RPBE//r2SCAN+rVV10 predicts that the etch step (*Si)2(*SiH)Si(NH2) + HF(g) + HF(g) → (*Si)(*SiH)SiF(NH2) + *SiH + HF(g) (HF breaking the Si-Si back bond, with a second HF as the proton's relay) on Si(100)-(2×1) saturated with coadsorbed NH₂ and H (one of each per dimer, NH₂ in a same-side arrangement along the row) (in-plane cell area of 1.18 nm²) (remark: r2SCAN+rVV10 missed its lab check on barriers; a higher saddle may lie on the way; a lower path may exist; the relay never takes the proton) has a barrier height ΔE‡ above the adsorbed pre-reaction complex of 2.11 eV, a TS energy relative to isolated reactants of 1.17 eV and a backward barrier from the surface-bound products of 1.50 eV.
HSE06-D3(BJ)//r2SCAN+rVV10 gives the ligand transfer F* + SiBr4 → Br* + SiFBr3, which hands Br to a top Zn atom (originally bonded to 5 F) on ZnF₂ (110) (cell area 1.65 nm²) (remark: r2SCAN+rVV10 missed its lab check on barriers) a barrier height measured from the adsorbed state of 0.69 eV, a transition state energy with respect to the separated reactants of -0.23 eV and a backward barrier from the adsorbed product state of 1.10 eV.